{"formula": "TaCu2Al5", "sg": "I4/mmm", "case": "at 6 GPa", "xc": "GGA-PBEsol", "mean atomic volume [Å³/atom]": 13.7}
{"formula": "SrBi₂S₄", "sg": "R3̄m", "xc": "r2SCAN+D3(BJ)", "ρ_calc [g/cm3]": 5.684, "mean NN distance [Å]": 2.826, "a-axis lattice constant [Å]": 4.089, "c-axis length [Å]": 38.37, "average Sr-site bond length (6 nearest neighbors) [Å]": 2.950}
{"formula": "Cs₂NiTeO₆", "sg": "P3̄m1", "case": "external pressure of 4 GPa", "xc": "GW (G0W0 from r2SCAN)", "computed Eg [eV]": 3.87}
{"formula": "Ti3W2Rh", "sg": "I4/mmm", "case": "I4/mmm order with 56% unlike pairs", "xc": "r²SCAN", "ρ_calc [g/cm3]": 11.00, "mean NN distance [Å]": 2.692, "a-axis lattice constant [Å]": 4.449, "c-axis length [Å]": 18.74}
{"formula": "CO₂", "sg": "P2₁/c", "xc": "GGA-PBEsol", "average C-site bond length (4 nearest neighbors) [Å]": 1.394}
{"formula": "In₄HgS₃", "sg": "P2/c", "xc": "HSE", "remark": "doubtful: it includes the strain energy of another functional's geometry", "ΔHf [eV atom⁻¹]": -0.32}
{"formula": "IrF4", "sg": "Fdd2", "case": "at 5 GPa", "xc": "SCAN+rVV10", "largest atomic spin magnetic moment [μ_B]": 0.695}
{"formula": "WAlO4", "sg": "Cmmm", "case": "+0.75% uniaxial strain along [010]", "xc": "r²SCAN", "mean density of states in a window of roughly ±0.2 eV centred on EF [states/eV per atom]": 0.162, "strain energy per atom [meV per atom]": 0.664, "axial stress under uniaxial loading (tensile positive) [GPa]": 2.822}
{"formula": "alpha-cristobalite GeO₂", "sg": "P4₁2₁2", "xc": "G0W0+BSE", "exciton binding energy (lowest direct state) [eV]": 0.847, "n_BSE(589 nm)": 1.726, "experimental value": "GeO2 (quartz, P3121): refractive index = 1.735"}
{"formula": "SnPt₂O₆", "sg": "C2/m", "case": "applied [001]–[010] shear of +1.5%", "xc": "HSE06+D3", "computed Eg [eV]": 3.28}
{"formula": "Bi₂Sb₂Se₃Te₃", "sg": "R3̄m", "case": "ordering with R3̄m symmetry, 20% of pairs unlike", "xc": "HSE06+D3(BJ)", "remark": "doubtful: it includes the strain energy of another functional's geometry", "total energy minus that of the R3̄m configuration in which 0% of pairs are unlike [meV per atom]": 3.842}
{"formula": "Sn4Ge2S3Te3", "sg": "P2/m", "case": "at 6 GPa", "xc": "GGA-PBEsol", "mean atomic volume [Å³/atom]": 23.8}
{"formula": "MnPtNi₂", "sg": "P4/mmm", "xc": "HSE", "computed Eg [eV]": 0.00}
{"formula": "SiN", "sg": "Pnnm", "case": "at 8 GPa", "xc": "r²SCAN", "a-axis lattice constant [Å]": 4.663, "b-axis lattice constant [Å]": 7.079, "c-axis length [Å]": 2.854, "ρ_calc [g/cm3]": 2.967, "mean NN distance [Å]": 1.721, "experimental value": "SiN (phase not stated) at ambient pressure: density = 3.17 g/cm³ (silicocyanogen, (Si2N2)x)"}
{"formula": "HfGe₃O₈", "sg": "Cc", "xc": "optPBE-vdW", "remark": "doubtful: it includes the strain energy of another functional's geometry", "energy relative to the P2 ordering [meV per atom]": 5.661}
{"formula": "CuLuTe₂", "sg": "R3̄m", "xc": "r²SCAN", "harmonic average of the effective mass of holes over crystal directions [m₀]": 0.240}